Relaxed structures from a DFT study of interstitial H near the interface of SiO2 on Si(001)

They can include metastable forms and reference structures, such as a clean host or a free molecule. Learned potentials proposed many of the starting structures, and made any amorphous part.

A periodic cell (H7O86Si166, charge +1), relaxed in r2SCAN:
259
Lattice="12.1738 0 0 0 12.1738 0 -0.3008 0.1299 29.8115" pbc="T T T"
O 0.973 8.328 -0.002
O 5.979 6.072 0.101
Si 9.363 11.251 0.112
O 3.812 1.39 0.214
Si 2.468 8.949 0.403
Si 2.261 0.925 0.539
O 10.42 10.087 0.475
Si 4.49 5.554 0.636
Si 11.733 7.679 0.628
Si 7.117 10.568 0.627
Si 5.29 1.922 0.7
Si 11.91 3.91 0.727
Si 7.465 6.62 0.672
Si 9.563 3.284 0.889
O 9.884 0.302 1.017
Si 2.325 10.983 1.677
Si 3.522 7.341 1.823
Si 6.116 0.08 1.923
Si 1.117 2.437 1.947
Si 7.206 8.592 1.931
Si 10.911 9.432 1.92
Si 8.417 4.966 2.033
Si 12.105 5.87 1.979
Si 4.823 3.739 2.069
Si 9.664 1.397 2.217
Si 4.175 11.562 3.143
Si 5.328 8.012 3.239
Si 0.517 10.42 3.16
Si 2.92 3.144 3.313
Si 1.767 6.643 3.255
Si 9.042 9.096 3.328
Si 7.806 0.692 3.432
Si 11.583 1.787 3.448
Si 6.645 4.287 3.408
Si 10.25 5.558 3.383
Si 1.126 8.552 4.538
Si 3.546 1.223 4.558
Si 5.994 6.182 4.639
Si 4.752 9.807 4.626
Si 10.877 3.683 4.691
Si 2.365 4.922 4.72
Si 8.443 10.964 4.667
Si -0.047 12.113 4.719
Si 7.205 2.485 4.786
Si 9.653 7.346 4.756
Si 1.78 0.613 6.014
Si 5.33 1.838 6.017
Si 0.522 4.312 6.043
Si 4.202 5.533 6.037
Si 11.523 7.976 6.015
Si 2.929 9.16 5.969
Si 6.595 10.372 6.008
Si 10.262 11.561 6.043
Si 9.064 3.077 6.075
Si 7.801 6.74 6.056
Si 9.668 1.233 7.393
Si 1.144 2.461 7.362
Si 4.774 3.68 7.378
Si 8.427 4.908 7.41
Si -0.073 6.141 7.387
Si 3.566 7.359 7.375
Si 7.203 8.563 7.406
Si 10.879 9.76 7.415
Si 2.355 10.969 7.377
Si 5.983 12.198 7.375
Si 7.82 0.642 8.728
Si 11.495 1.864 8.734
Si 2.955 3.082 8.738
Si 10.269 5.528 8.743
Si 1.752 6.731 8.744
Si 4.168 11.576 8.743
Si 6.597 4.277 8.754
Si 5.386 7.946 8.765
Si 9.041 9.15 8.766
Si 0.529 10.397 8.756
Si -0.074 0.063 10.108
Si 3.558 1.247 10.089
Si 7.227 2.462 10.107
Si 10.897 3.698 10.098
Si 2.368 4.904 10.108
Si 5.981 6.099 10.128
Si 9.637 7.311 10.129
Si 1.123 8.551 10.093
Si 4.779 9.773 10.116
Si 8.431 11.002 10.095
Si 5.388 1.847 11.443
Si 2.945 9.142 11.447
Si 10.258 11.638 11.44
Si 1.744 0.661 11.482
Si 9.061 3.104 11.453
Si 0.564 4.28 11.47
Si 4.163 5.504 11.518
Si 7.811 6.691 11.497
Si 11.476 7.93 11.457
Si 6.604 10.408 11.459
Si 5.992 0.059 12.836
Si 9.675 1.302 12.813
Si 4.788 3.639 12.84
Si -0.033 6.104 12.812
Si 7.181 8.558 12.78
Si 10.842 9.787 12.751
Si 2.329 10.964 12.776
Si 1.186 2.487 12.888
Si 8.446 4.87 12.897
Si 3.525 7.351 12.862
Si 8.987 9.247 14.084
Si 0.496 10.325 14.101
Si 4.138 11.556 14.137
Si 7.832 0.761 14.168
Si 11.497 1.883 14.2
Si 6.577 4.232 14.247
Si 10.346 5.51 14.179
Si 5.372 7.991 14.17
Si 3.043 3.012 14.294
Si 1.729 6.699 14.265
Si 9.729 7.448 15.374
Si -0.099 12.151 15.434
Si 5.936 6.136 15.476
Si 8.367 11.082 15.454
Si 3.587 1.104 15.636
Si 10.94 3.696 15.623
Si 2.497 4.89 15.615
Si 1.042 8.545 15.581
Si 4.769 9.789 15.564
Si 7.107 2.42 15.74
Si 7.894 6.736 16.539
Si 10.28 11.442 16.741
Si 1.777 0.105 16.824
Si 2.827 9.355 16.838
Si 6.431 10.947 16.789
Si 8.909 3.483 16.853
Si 0.683 4.301 16.948
Si 11.228 8.467 16.896
Si 5.527 1.06 17.018
Si 4.295 5.562 17.044
O 8.469 5.203 17.202
O 10.725 9.96 17.288
O 2.323 10.823 17.343
O 0.33 5.751 17.609
H 4.797 4.339 17.74
H 10.034 0.16 17.907
H 9.193 5.483 17.876
O 7.831 7.694 17.852
O 1.268 0.769 18.221
O 1.038 3.352 18.227
O 3.071 8.42 18.178
O 6.859 10.199 18.204
O 9.155 3.108 18.43
O 11.251 7.802 18.398
Si 4.149 7.301 18.671
Si 11.643 6.315 18.842
Si 7.02 8.712 18.822
O 10.255 5.427 18.938
O 5.548 8.068 18.975
Si 1.598 2.09 19.073
Si 4.614 1.349 19.227
O 3.207 2.202 19.253
Si 9.639 4.069 19.654
O 4.329 12.023 19.812
O 3.717 6.702 20.14
O 5.638 2.137 20.205
O 0.279 6.228 20.202
O 7.859 8.812 20.192
O 0.816 1.961 20.485
O 10.813 3.39 20.457
O 8.397 4.59 20.496
H 2.126 11.017 20.577
O 6.069 5.7 20.808
H 2.389 7.845 21.029
O 10.596 0.871 21.148
O 8.017 1.491 21.091
O 8.712 11.153 21.112
Si 3.454 11.387 21.056
Si 11.563 2.175 21.211
Si 4.703 6.343 21.405
Si 6.554 2.017 21.536
Si 8.122 9.704 21.527
Si 7.247 4.907 21.577
O 1.663 8.009 21.642
Si 9.112 0.438 21.66
Si 0.49 6.906 21.662
O 4.192 10.086 21.672
O 11.291 7.636 22.067
O 3.344 0.346 22.209
O 6.71 3.501 22.167
O 5.063 7.694 22.196
O 3.994 5.232 22.33
O 6.709 9.823 22.284
O 9.188 9.043 22.522
O 5.864 1.044 22.637
O 0.779 5.663 22.649
Si 5.228 9.257 22.583
O 11.772 2.668 22.729
O 7.762 5.842 22.788
Si 4.338 1.121 23.217
O 3.913 2.674 23.168
O 9.965 4.587 23.199
Si 10.377 8.244 23.24
O 9.023 0.515 23.271
Si 3.871 4.218 23.593
Si 10.986 3.52 23.864
Si 8.948 5.656 23.881
O 9.719 7.049 24.123
Si 1.073 5.298 24.191
O 11.285 9.156 24.225
O 4.986 9.43 24.181
O 2.444 4.474 24.291
O 11.297 0.249 24.459
Si 9.841 0.93 24.597
O 4.248 0.442 24.687
O 10.071 2.524 24.739
O 5.039 4.509 24.681
O -0.107 4.329 24.75
O 1.148 6.664 25.03
O 1.697 11.997 24.962
O 4.808 7.052 25.116
O 8.389 5.098 25.276
Si 5.436 8.506 25.442
O 7.063 8.494 25.59
Si 0.221 12.165 25.607
Si 11.178 9.385 25.839
Si 3.085 12.275 25.766
O 9.057 0.443 25.896
Si 4.941 5.624 25.857
O 9.584 9.431 26.093
O -0.248 10.759 26.3
Si 1.119 7.378 26.48
O 2.262 8.524 26.497
O 0.313 1.328 26.56
O 11.864 8.138 26.631
Si 8.069 9.263 26.614
O 2.91 1.399 26.729
O 6.277 5.749 26.746
O 3.308 11.005 26.734
Si 7.742 5.07 26.752
O 3.666 5.264 26.759
O 7.448 10.748 26.812
O 4.82 8.974 26.868
O 7.444 3.549 27.186
Si 8.268 12.091 27.185
Si 3.326 9.477 27.254
Si 1.557 1.934 27.455
O 1.749 3.554 27.61
O 1.378 6.212 27.593
O 7.259 1.03 27.756
Si 2.473 5.012 27.811
O 8.728 5.869 27.763
O 8.165 8.466 28.014
Si 7.277 2.51 28.404
O 9.319 11.728 28.358
Si 8.738 7.151 28.79
O 3.026 9.375 28.843
O 1.268 1.215 28.881
H -0.161 4.279 29.13
O 5.887 2.611 29.244
H 6.029 10.482 29.196
O 8.557 2.789 29.345
O 3.162 5.158 29.272
O 10.27 7.424 29.316

A periodic cell (H7O86Si166, charge +1), relaxed in r2SCAN:
259
Lattice="12.1738 0 0 0 12.1738 0 -0.3008 0.1299 29.8115" pbc="T T T"
O 0.982 8.325 0.004
O 5.987 6.07 0.105
Si 9.37 11.25 0.106
O 3.817 1.387 0.213
Si 2.475 8.948 0.415
Si 2.268 0.923 0.546
O 10.429 10.09 0.476
Si 4.5 5.552 0.645
Si 11.742 7.677 0.635
Si 7.125 10.565 0.627
Si 5.297 1.917 0.7
Si 11.918 3.908 0.734
Si 7.473 6.618 0.678
Si 9.57 3.283 0.892
O 9.887 0.308 1.004
Si 2.332 10.981 1.687
Si 3.53 7.337 1.832
Si 6.122 0.076 1.925
Si 7.214 8.59 1.935
Si 10.918 9.433 1.921
Si 1.124 2.433 1.954
Si 8.425 4.963 2.037
Si 12.113 5.867 1.986
Si 4.833 3.733 2.073
Si 9.67 1.392 2.216
Si 4.183 11.558 3.149
Si 5.337 8.008 3.245
Si 0.523 10.416 3.167
Si 2.929 3.139 3.318
Si 1.775 6.638 3.264
Si 9.051 9.092 3.331
Si 7.814 0.685 3.433
Si 6.654 4.28 3.412
Si 10.258 5.552 3.389
Si 11.589 1.779 3.451
Si 1.133 8.547 4.545
Si 3.554 1.217 4.564
Si 6.002 6.175 4.643
Si 4.76 9.802 4.632
Si 10.884 3.675 4.696
Si 2.373 4.915 4.726
Si 8.451 10.958 4.671
Si -0.042 12.107 4.726
Si 7.214 2.477 4.79
Si 9.661 7.341 4.761
Si 1.787 0.607 6.02
Si 5.34 1.831 6.022
Si 0.528 4.302 6.049
Si 4.21 5.526 6.041
Si 11.53 7.968 6.021
Si 2.938 9.154 5.975
Si 6.603 10.365 6.013
Si 9.072 3.068 6.082
Si 7.809 6.731 6.06
Si 10.268 11.554 6.051
Si 9.674 1.225 7.403
Si 1.149 2.452 7.371
Si 4.782 3.673 7.383
Si 8.435 4.899 7.415
Si -0.066 6.133 7.393
Si 3.574 7.351 7.38
Si 7.21 8.553 7.41
Si 10.886 9.752 7.421
Si 2.365 10.963 7.383
Si 5.993 12.191 7.381
Si 7.825 0.635 8.74
Si 11.501 1.853 8.746
Si 2.962 3.075 8.742
Si 10.277 5.518 8.749
Si 1.761 6.722 8.75
Si 6.604 4.268 8.759
Si 5.393 7.934 8.77
Si 9.046 9.137 8.771
Si 0.539 10.389 8.76
Si 4.18 11.569 8.75
Si -0.067 0.049 10.118
Si 3.57 1.243 10.094
Si 7.232 2.457 10.119
Si 10.902 3.689 10.108
Si 2.378 4.895 10.116
Si 5.988 6.087 10.135
Si 9.641 7.299 10.136
Si 1.133 8.544 10.096
Si 4.789 9.761 10.12
Si 8.435 10.987 10.099
Si 10.261 11.613 11.446
Si 1.757 0.653 11.483
Si 5.391 1.848 11.459
Si 9.065 3.1 11.465
Si 0.572 4.271 11.476
Si 4.173 5.488 11.528
Si 7.816 6.673 11.508
Si 11.485 7.92 11.455
Si 2.956 9.132 11.452
Si 6.611 10.391 11.467
Si 9.677 1.282 12.805
Si -0.033 6.098 12.811
Si 7.189 8.539 12.791
Si 10.844 9.761 12.765
Si 2.342 10.957 12.778
Si 5.996 12.221 12.832
Si 1.202 2.476 12.891
Si 4.801 3.637 12.874
Si 8.443 4.859 12.921
Si 3.539 7.34 12.864
Si 8.996 9.202 14.108
Si 0.506 10.322 14.096
Si 4.146 11.553 14.145
Si 7.832 0.748 14.156
Si 11.505 1.863 14.177
Si 10.353 5.507 14.186
Si 5.381 7.968 14.18
Si 3.044 3.009 14.32
Si 6.584 4.221 14.301
Si 1.734 6.694 14.255
Si 9.714 7.409 15.435
Si 8.381 11.068 15.424
Si -0.087 12.148 15.43
Si 5.961 6.154 15.526
Si 10.926 3.663 15.584
Si 2.48 4.903 15.631
Si 1.068 8.545 15.567
Si 4.785 9.776 15.556
Si 3.602 1.092 15.659
Si 7.148 2.374 15.764
Si 7.949 6.57 16.658
Si 10.281 11.448 16.72
Si 1.783 0.091 16.832
Si 2.852 9.349 16.834
Si 6.475 10.883 16.778
Si 8.919 3.524 16.854
Si 0.643 4.259 16.907
Si 11.254 8.485 16.869
Si 5.558 1.014 17.03
O 8.384 5.059 17.143
Si 4.29 5.552 17.052
O 10.729 9.966 17.271
O 2.33 10.808 17.346
O 0.156 5.644 17.643
H 4.776 4.323 17.75
H 10.027 0.16 17.89
O 7.964 7.452 18.07
O 6.987 10.044 18.119
O 1.261 0.731 18.241
O 1.056 3.314 18.169
O 3.105 8.424 18.182
O 9.301 3.127 18.422
O 11.338 7.87 18.411
Si 4.166 7.289 18.675
Si 7.094 8.605 18.845
H 9.406 6.299 18.94
Si 11.712 6.402 18.881
O 5.595 8.016 18.958
Si 1.596 2.075 19.05
Si 4.618 1.339 19.222
O 3.203 2.178 19.241
O 10.147 5.689 19.17
Si 9.588 4.096 19.662
O 4.347 12.019 19.835
O 5.606 2.16 20.216
O 0.365 6.27 20.216
O 3.709 6.747 20.163
O 7.883 8.802 20.238
O 0.793 2.023 20.457
O 10.847 3.562 20.454
O 8.311 4.561 20.466
H 2.136 11.008 20.579
O 6.031 5.7 20.823
O 10.549 0.993 21.075
O 7.979 1.512 21.084
H 2.401 7.924 21.081
O 8.726 11.184 21.095
Si 3.457 11.392 21.069
Si 11.547 2.272 21.174
Si 4.682 6.37 21.428
Si 6.518 2.026 21.543
Si 8.139 9.739 21.542
Si 9.104 0.483 21.63
Si 7.199 4.904 21.591
Si 0.518 6.94 21.699
O 1.68 8.05 21.71
O 4.198 10.099 21.699
O 11.29 7.644 22.056
O 3.322 0.355 22.217
O 6.679 3.503 22.196
O 5.084 7.714 22.213
O 6.725 9.856 22.298
O 3.967 5.266 22.358
O 9.217 9.101 22.539
O 5.842 1.042 22.641
Si 5.246 9.279 22.603
O 11.754 2.708 22.708
O 0.781 5.684 22.671
O 7.755 5.851 22.771
O 9.05 0.542 23.243
Si 4.317 1.13 23.223
O 3.904 2.688 23.166
O 9.946 4.6 23.198
Si 10.387 8.261 23.243
Si 3.857 4.228 23.605
Si 10.972 3.538 23.864
Si 8.932 5.672 23.876
O 9.707 7.065 24.104
Si 1.067 5.305 24.213
O 11.314 9.142 24.235
O 5.007 9.444 24.2
O 2.428 4.466 24.307
O 11.309 0.262 24.455
Si 9.849 0.938 24.586
O 4.24 0.454 24.694
O 10.071 2.532 24.738
O 5.027 4.516 24.69
O -0.126 4.345 24.756
O 1.699 11.996 24.975
O 1.15 6.668 25.053
O 4.809 7.059 25.123
O 8.368 5.12 25.27
Si 5.445 8.508 25.458
O 7.071 8.483 25.605
Si 0.222 12.173 25.613
Si 11.186 9.386 25.848
Si 3.086 12.278 25.779
O 9.06 0.434 25.875
Si 4.934 5.632 25.867
O 9.589 9.425 26.081
O -0.254 10.768 26.303
Si 1.123 7.384 26.505
O 2.269 8.526 26.514
O 0.313 1.335 26.566
Si 8.078 9.263 26.62
O 2.909 1.401 26.741
O 11.869 8.146 26.651
O 3.318 11.007 26.742
Si 7.737 5.08 26.756
O 3.654 5.277 26.763
O 6.268 5.751 26.759
O 7.456 10.749 26.805
O 4.828 8.975 26.883
O 7.45 3.556 27.185
Si 8.278 12.092 27.175
Si 3.335 9.48 27.269
Si 1.556 1.937 27.467
O 1.749 3.558 27.617
O 1.376 6.215 27.616
O 7.275 1.038 27.743
Si 2.472 5.014 27.826
O 8.73 5.881 27.756
O 8.183 8.477 28.024
O 9.327 11.725 28.349
Si 7.286 2.513 28.403
Si 8.746 7.155 28.796
O 1.269 1.214 28.889
O 3.036 9.38 28.856
H -0.154 4.275 29.137
O 5.894 2.603 29.241
H 6.036 10.477 29.196
O 8.565 2.796 29.343
O 3.171 5.154 29.28
O 10.279 7.42 29.32

A periodic cell (H7O86Si166, charge +1), relaxed in r2SCAN:
259
Lattice="12.1738 0 0 0 12.1738 0 -0.3008 0.1299 29.8115" pbc="T T T"
O 0.971 8.324 0
O 5.978 6.069 0.1
Si 9.362 11.247 0.114
O 3.812 1.386 0.212
Si 2.464 8.948 0.407
Si 2.262 0.922 0.541
O 10.42 10.085 0.478
Si 4.489 5.552 0.634
Si 11.732 7.675 0.63
Si 7.117 10.564 0.629
Si 5.29 1.921 0.698
Si 11.911 3.907 0.729
Si 7.465 6.616 0.672
Si 9.563 3.282 0.89
O 9.883 0.301 1.015
Si 2.324 10.981 1.682
Si 3.522 7.338 1.823
Si 6.115 0.078 1.923
Si 1.117 2.433 1.948
Si 7.206 8.588 1.932
Si 10.911 9.429 1.923
Si 8.417 4.963 2.033
Si 12.105 5.866 1.981
Si 4.822 3.736 2.068
Si 9.664 1.394 2.217
Si 4.176 11.559 3.146
Si 5.328 8.008 3.24
Si 0.516 10.417 3.163
Si 2.92 3.14 3.313
Si 1.767 6.64 3.257
Si 9.042 9.092 3.33
Si 7.806 0.688 3.432
Si 11.583 1.783 3.449
Si 6.645 4.283 3.408
Si 10.25 5.554 3.384
Si 1.127 8.549 4.541
Si 3.547 1.22 4.56
Si 5.994 6.178 4.64
Si 4.753 9.803 4.627
Si 10.878 3.679 4.693
Si 2.365 4.917 4.721
Si 8.444 10.961 4.668
Si -0.048 12.11 4.721
Si 7.205 2.481 4.786
Si 9.654 7.342 4.758
Si 1.78 0.61 6.016
Si 5.332 1.834 6.019
Si 0.522 4.306 6.046
Si 4.202 5.528 6.037
Si 11.524 7.971 6.017
Si 2.931 9.157 5.971
Si 6.596 10.368 6.009
Si 10.262 11.557 6.046
Si 9.065 3.073 6.076
Si 7.802 6.736 6.057
Si 9.669 1.229 7.396
Si 1.143 2.455 7.367
Si 4.775 3.675 7.38
Si 8.429 4.903 7.41
Si -0.072 6.136 7.389
Si 3.567 7.354 7.376
Si 7.205 8.559 7.407
Si 10.88 9.755 7.416
Si 2.358 10.967 7.38
Si 5.986 12.194 7.377
Si 7.822 0.637 8.732
Si 11.494 1.858 8.742
Si 2.956 3.078 8.739
Si 10.27 5.522 8.745
Si 1.754 6.726 8.746
Si 4.171 11.577 8.747
Si 6.599 4.273 8.754
Si 5.387 7.939 8.764
Si 9.042 9.145 8.769
Si 0.531 10.392 8.756
Si -0.075 0.053 10.113
Si 3.562 1.249 10.096
Si 7.231 2.46 10.109
Si 10.897 3.695 10.105
Si 2.373 4.899 10.111
Si 5.984 6.093 10.129
Si 9.636 7.304 10.131
Si 1.125 8.547 10.093
Si 4.78 9.766 10.112
Si 8.435 10.996 10.099
Si 2.948 9.137 11.446
Si 1.744 0.655 11.481
Si 5.393 1.857 11.45
Si 9.06 3.099 11.461
Si 0.569 4.274 11.471
Si 4.168 5.497 11.521
Si 7.813 6.678 11.502
Si 11.477 7.923 11.454
Si 6.603 10.401 11.453
Si 10.261 11.627 11.454
Si 5.994 0.055 12.821
Si 9.682 1.298 12.82
Si -0.031 6.101 12.808
Si 7.177 8.55 12.774
Si 10.839 9.766 12.764
Si 2.329 10.957 12.775
Si 1.188 2.478 12.889
Si 4.806 3.65 12.863
Si 8.442 4.861 12.912
Si 3.529 7.346 12.859
Si 8.974 9.217 14.092
Si 0.499 10.315 14.105
Si 4.14 11.566 14.127
Si 7.825 0.755 14.152
Si 11.502 1.893 14.211
Si 10.359 5.483 14.175
Si 5.371 7.991 14.169
Si 3.047 3.003 14.29
Si 6.587 4.234 14.299
Si 1.733 6.695 14.258
Si 9.735 7.412 15.374
Si 8.376 11.078 15.431
Si -0.092 12.149 15.427
Si 5.94 6.18 15.522
Si 4.774 9.799 15.544
Si 3.595 1.102 15.638
Si 10.936 3.695 15.647
Si 2.485 4.878 15.599
Si 1.07 8.54 15.588
Si 7.151 2.386 15.756
Si 7.982 6.525 16.564
Si 10.283 11.441 16.725
Si 1.778 0.113 16.819
Si 2.853 9.376 16.839
Si 6.446 10.936 16.761
Si 8.91 3.511 16.893
Si 11.239 8.458 16.86
Si 5.541 1.05 17.016
Si 0.678 4.331 16.952
Si 4.272 5.532 17.028
O 8.328 5.047 17.129
O 10.709 9.943 17.257
O 2.325 10.833 17.353
O 0.363 5.801 17.601
H 4.786 4.32 17.734
H 10.033 0.137 17.905
O 8.079 7.592 18.051
O 6.926 10.122 18.149
O 1.253 0.797 18.199
O 1.05 3.39 18.238
O 3.15 8.457 18.182
O 9.227 3.074 18.441
H 9.006 7.621 18.382
O 11.12 7.782 18.367
Si 4.158 7.265 18.636
Si 11.663 6.331 18.848
O 5.655 7.924 18.816
Si 7.037 8.707 18.877
O 10.34 5.439 19.023
Si 1.591 2.108 19.066
Si 4.615 1.345 19.22
O 3.204 2.191 19.246
Si 9.659 4.1 19.627
O 4.338 12.016 19.812
O 3.762 6.761 20.141
O 5.632 2.138 20.202
O 0.401 6.401 20.153
O 7.838 8.823 20.253
O 0.804 1.974 20.474
O 10.773 3.393 20.511
O 8.385 4.602 20.45
H 2.135 11.009 20.579
O 6.085 5.723 20.807
O 8.009 1.478 21.085
H 2.413 7.988 21.09
O 8.724 11.151 21.142
Si 3.461 11.391 21.057
O 10.604 0.862 21.157
Si 11.556 2.182 21.214
Si 4.726 6.365 21.41
Si 6.555 2.025 21.528
Si 7.268 4.912 21.554
Si 8.123 9.726 21.595
Si 9.118 0.452 21.669
Si 0.534 6.974 21.662
O 4.206 10.09 21.674
O 1.725 8.057 21.759
O 11.314 7.688 22.044
O 3.345 0.351 22.206
O 6.719 3.511 22.15
O 5.099 7.713 22.206
O 4.001 5.252 22.317
O 6.709 9.856 22.337
O 5.861 1.06 22.637
O 0.765 5.696 22.624
O 9.184 9.033 22.562
Si 5.226 9.273 22.614
O 11.791 2.645 22.742
O 7.788 5.844 22.77
Si 4.334 1.136 23.213
O 3.904 2.688 23.153
O 9.962 4.553 23.193
Si 10.402 8.239 23.247
O 9.022 0.543 23.28
Si 3.872 4.233 23.576
Si 11.002 3.51 23.864
Si 8.965 5.64 23.868
O 9.766 7.019 24.107
Si 1.07 5.323 24.165
O 11.3 9.152 24.237
O 4.967 9.436 24.206
O 2.443 4.503 24.263
O 11.293 0.23 24.466
Si 9.848 0.934 24.609
O 4.242 0.456 24.683
O -0.099 4.348 24.733
O 5.039 4.514 24.666
O 10.104 2.521 24.767
O 1.146 6.684 25.014
O 1.696 11.987 24.967
O 4.8 7.052 25.123
O 8.392 5.102 25.267
Si 5.43 8.502 25.459
O 7.058 8.493 25.593
Si 0.22 12.157 25.613
Si 3.086 12.275 25.765
O 9.056 0.444 25.901
Si 4.942 5.617 25.852
Si 11.18 9.38 25.85
O 9.583 9.422 26.089
O -0.247 10.754 26.314
Si 1.121 7.38 26.474
O 2.262 8.528 26.499
O 0.312 1.322 26.561
O 11.864 8.132 26.641
Si 8.068 9.261 26.616
O 2.908 1.395 26.732
Si 7.746 5.067 26.744
O 6.279 5.744 26.737
O 3.323 11.004 26.728
O 3.67 5.243 26.753
O 7.448 10.747 26.81
O 4.819 8.964 26.888
O 7.449 3.546 27.181
Si 8.267 12.09 27.188
Si 3.325 9.479 27.26
Si 1.555 1.928 27.458
O 1.746 3.548 27.612
O 1.384 6.205 27.577
O 7.257 1.029 27.759
Si 2.475 5.004 27.805
O 8.729 5.869 27.757
O 8.165 8.464 28.016
Si 7.277 2.511 28.403
O 9.317 11.722 28.36
Si 8.738 7.148 28.789
O 3.019 9.385 28.847
O 1.267 1.208 28.883
H -0.16 4.277 29.132
O 5.886 2.613 29.241
H 6.03 10.478 29.197
O 8.557 2.791 29.344
O 3.162 5.159 29.266
O 10.268 7.421 29.317
